DFT results

Compound, Space group, Functional, Formation energy [eV/atom]
Na₂TlAgF₆, "R3, no. 146", HSE, -2.1
La₂Ni₂Br, "Ama2, no. 40", GGA-PBEsol, -0.8
BaCdTe₂, "Pnma, no. 62", r2SCAN+rVV10, -1.3
CaInBr₃, "Cmcm, no. 63", vdW-DF-cx, -1.5
K₄Li₃Be₃(BF₄)F₁₂, "P3, no. 143", r2SCAN+rVV10, -3.3
Ge2I3Br, R-3m, r2SCAN+rVV10, -0.4
TlMgTa₂O₆, "R3, no. 146", r²SCAN, -2.5
Sr₃Bi₄I₂, "I4/mmm, no. 139", rev-vdW-DF2, -1.0